DFT results

rhombohedral Re$_3$PtS$_4$Te$_4$ [R3m] by PBEsol => formation enthalpy -0.35 eV per atom
ScRhGa [Pnma] by HSE06 (remark: doubtful: it includes the strain energy of another functional's geometry) => formation enthalpy -1.03 eV per atom
trigonal Ni$_9$In$_2$GaN$_3$ [P$\bar{3}$m1] by PET-OMat-S (machine-learned potential) => formation enthalpy -0.12 eV per atom
trigonal MgCu$_3$S$_3$Te [P3m1] by LDA (remark: doubtful: it includes the strain energy of another functional's geometry) => formation enthalpy -0.37 eV per atom
orthorhombic UReB$_4$ [Cmmm] by HSE06 (remark: doubtful: it includes the strain energy of another functional's geometry) => formation enthalpy -0.62 eV per atom
orthorhombic In$_4$BPAs$_4$ [Imm2] by PBEsol => formation enthalpy 0.03 eV per atom
orthorhombic Pd$_3$Au$_3$In$_2$ [Pmmm] by PBEsol => formation enthalpy -0.38 eV per atom
Pt5NiSb [P4/mmm] by rSCAN (remark: doubtful: it includes the strain energy of another functional's geometry) => formation enthalpy -0.16 eV per atom
tetragonal PtRh$_4$ [I4/m] by HSE06 => formation enthalpy -0.01 eV per atom
tetragonal La$_2$Y$_2$In$_2$O [I4/mmm] by HSE06 => formation enthalpy -1.31 eV per atom
monoclinic Sc$_2$IrNi$_2$Pt [C2/c] by LDA (remark: doubtful: it includes the strain energy of another functional's geometry) => formation enthalpy -0.76 eV per atom
orthorhombic ordered Hf$_{0.5}$Ti$_{0.5}$WSi [Amm2] by RPA@r²SCAN => formation enthalpy -0.10 eV per atom
hexagonal AgCu$_6$In [P$\bar{6}$m2] by PET-OMat-S (machine-learned potential) => formation enthalpy 0.04 eV per atom
tetragonal GeSeS [P4/mbm] by PBEsol => formation enthalpy -0.06 eV per atom
rhombohedral Cd$_2$Sn$_3$S$_3$Se$_2$ [R$\bar{3}$m] by vdW-DF (remark: doubtful: it includes the strain energy of another functional's geometry) => formation enthalpy -0.55 eV per atom
monoclinic trilithium niobate [P2/c] by r2SCAN => formation enthalpy -2.69 eV per atom